Calculated properties

Task: estimate the HISS result for a (010)-oriented surface of NiGeP3 (#9) (slab thickness = 5.3 Å).
Answer: work function Φ 4.69 eV

Q: What does HSEsol give for a (010)-oriented surface of VNiGe (#62) (slab thickness = 3.6 Å) (remark: doubtful: it includes the strain energy of another functional's geometry)?
A: The specific surface energy is 2.17 J/m2.

Q: What does SOGGA give for a Sn(Ga) center (next to 4 N) in Ga3Al2N4P (#8) (1 in every 9 substituted)?
A: The substitution energy is 2.32 eV.

Task: estimate the GGA-PBEsol result for Sc4SbS2 (#11).
Answer: density of electronic states g(E) within roughly 0.4 eV on either side of the Fermi level 0.586 states/eV per atom

Q: What does r²SCAN give for Zr4Ir4Cu4Al3Ga (#215)?
A: The density of electronic states g(E) within roughly 0.4 eV on either side of the Fermi level is 0.585 states/eV per atom and the energy of mixing ΔE_mix (reference states: ZrIrCuAl and ZrIrCuGa, both in space group F-43m) is -0.935 meV/atom.

Q: What does LDA give for Zn3S2Te (#44)?
A: The orientationally averaged effective hole mass (harmonic average) is 0.501 m₀.

Q: What does r²SCAN give for a Tl(In) center (site 1 of 2) in Mg12AuIn3 (#123) (1 in every 6 substituted)?
A: The substitution energy is 0.25 eV.

Q: What does GGA-PBEsol give for Ni4Te3SO4 (#107)?
A: The heat of formation is -0.35 eV/atom.

Task: estimate the GGA-PBEsol result for a Sb(Sn) center in ordered Sn0.2Ge0.2Si0.6 (#166) (1 in every 6 substituted) (remark: doubtful: it relaxed to a cell whose proportions differ from the given one's by over 8%).
Answer: density of electronic states g(E) within roughly 0.4 eV on either side of the Fermi level 0.189 states/eV per atom

Q: What does GGA-PBEsol give for a V(K)^{0} center in KCdFCl2 (#11) (cell size N_atoms = 30)?
A: The calculated largest gap near EF is 4.047 eV and the calculated HOMO-LUMO energy gap ΔEHL is 0.000 eV.

Q: What does GGA-PBEsol give for a V(La)^{0} center in LaRhGa5 (#123) (28-atom cell, chemical potentials of the pure elements)?
A: The E_f is 3.53 eV.

Q: What does GGA-PBEsol give for the (111) surface of DyAl3 (Pm-3m) (9.7 Å film)?
A: The specific surface energy is 1.46 J/m2.

Task: estimate the HSE result for Ir substituting for Pt (next to 4 Ge, 3 Pd and 3 Pt) in PdPt2NiGe2 (P3m1) (1 in 12).
Answer: density of electronic states g(E) within roughly 0.4 eV on either side of the Fermi level 0.280 states/eV per atom

Task: estimate the LDA result for a V(Sb)^{0} center (site 2 of 2) in Al4PAsSb2 (#82) (cell size N_atoms = 40) (remark: doubtful: the moment doesn't fit the electron count, so bands are partly filled on this k-mesh).
Answer: calculated largest gap near EF 0.812 eV and calculated HOMO-LUMO energy gap ΔEHL 0.000 eV

Q: What does HSE give for a Ge(Ni) center (site 1 of 2) in T′-La438 (1 in every 6 substituted)?
A: The density of electronic states g(E) within roughly 0.4 eV on either side of the Fermi level is 0.067 states/eV per atom, the spin polarisation of the electronic states near the Fermi level is 53.97 %, the total spin magnetic moment of the cell is 3.998 Bohr magnetons and the largest atomic spin magnetic moment is 1.132 Bohr magnetons.

Q: What does GGA-PBEsol give for a W(i)^{0} center in HfWRuC (#187) (32-atom cell, chemical potentials of the pure elements)?
A: The E_f is 2.22 eV.